Calculations on trigonal Na2PaBr6 [P-31c] with r2SCAN+rVV10 yield an electrons per atom (filled shells, Pa 6d) of 2.2, an electrons per atom (filled shells, Pa 5f) of 1.8, a band centre from the valence band top (filled shells, Pa 5f) of -1.29 eV, an electrons per atom (filled shells, Br 4p) of 5.4 and a band centre from the valence band top (filled shells, Br 4p) of -3.38 eV. Calculations on orthorhombic CoNiGa3 [Imma] with r²SCAN yield an electrons per atom (filled shells, Ga 4p) of 2.2 and a band centre from the Fermi level (filled shells, Ga 4p) of -4.19 eV. Calculations on orthorhombic Mg14FeGa [Amm2] with r²SCAN yield an electrons per atom (filled shells, Fe 3d) of 6.8, a band centre from the Fermi level (filled shells, Fe 3d) of -2.65 eV, an electrons per atom (filled shells, Ga 4s) of 1.7, a band centre from the Fermi level (filled shells, Ga 4s) of -6.16 eV, an electrons per atom (filled shells, Ga 4p) of 3.6 and a band centre from the Fermi level (filled shells, Ga 4p) of -2.66 eV. With r2SCAN+U, we obtain for monoclinic Cs2NpO2F4 [C2/m] an electrons per atom (filled shells, Cs 5p) of 5.9, a band centre from the valence band top (filled shells, Cs 5p) of -5.91 eV, an electrons per atom (filled shells, Np 6d) of 1.5, a band centre from the valence band top (filled shells, Np 6d) of -3.42 eV, an electrons per atom (filled shells, Np 5f) of 3.7 and a band centre from the valence band top (filled shells, Np 5f) of -1.47 eV. Calculations on monoclinic Rb2Li2ThTe4 [C2/m] with r2SCAN+rVV10 yield an electrons per atom (filled shells, Rb 4p) of 6.0, a band centre from the valence band top (filled shells, Rb 4p) of -10.83 eV, an electrons per atom (filled shells, Th 6d) of 2.4, an electrons per atom (filled shells, Th 5f) of 0.6, a band centre from the valence band top (filled shells, Th 5f) of -0.72 eV and an electrons per atom (filled shells, Te 5s) of 1.7. With r2SCAN+rVV10, we obtain for monoclinic K3CmBr6 [P21/c] an electrons per atom (filled shells, K 3p) of 6.0, a band centre from the valence band top (filled shells, K 3p) of -11.92 eV, an electrons per atom (filled shells, Cm 6d) of 1.8, an electrons per atom (filled shells, Cm 5f) of 7.1, a band centre from the valence band top (filled shells, Cm 5f) of -1.68 eV and an electrons per atom (filled shells, Br 4p) of 5.6. With r²SCAN, we obtain for monoclinic La3Cu4Ag2 [C2/m] an electrons per atom (filled shells, Ag 4d) of 9.7 and a band centre from the Fermi level (filled shells, Ag 4d) of -5.45 eV. With r2SCAN+rVV10, we obtain for monoclinic Ba2Sn2S5 [C2/m] an electrons per atom (filled shells, Ba 5p) of 6.0, a band centre from the Fermi level (filled shells, Ba 5p) of -13.54 eV, an electrons per atom (filled shells, Sn 5s) of 1.5, a band centre from the Fermi level (filled shells, Sn 5s) of -7.22 eV, an electrons per atom (filled shells, Sn 5p) of 1.9 and an electrons per atom (filled shells, S 3p) of 4.9. Calculations on tetragonal ScTi2SnN [P4/mmm] with r²SCAN yield an electrons per atom (filled shells, Sc 3d) of 2.0, a band centre from the Fermi level (filled shells, Sc 3d) of -2.51 eV, an electrons per atom (filled shells, Ti 3d) of 2.8, a band centre from the Fermi level (filled shells, Ti 3d) of -2.04 eV, an electrons per atom (filled shells, Sn 5s) of 1.4 and a band centre from the Fermi level (filled shells, Sn 5s) of -8.65 eV. With r2SCAN+rVV10, we obtain for orthorhombic Sr2GaAsTe5 [Cmc21] an electrons per atom (filled shells, As 4p) of 2.9, a band centre from the valence band top (filled shells, As 4p) of -3.83 eV, an electrons per atom (filled shells, Te 5s) of 1.8, a band centre from the valence band top (filled shells, Te 5s) of -10.61 eV, an electrons per atom (filled shells, Te 5p) of 4.7 and a band centre from the valence band top (filled shells, Te 5p) of -2.06 eV. With r²SCAN, we obtain for Y2CoRhAl4 [Amm2] an electrons per atom (filled shells, Al 3p) of 2.2 and a band centre from the Fermi level (filled shells, Al 3p) of -2.84 eV. Calculations on rhombohedral caesium cadmium nitrite [R3] with r²SCAN yield an electrons per atom (filled shells, O 2p) of 4.5 and a band centre from the valence band top (filled shells, O 2p) of -4.22 eV.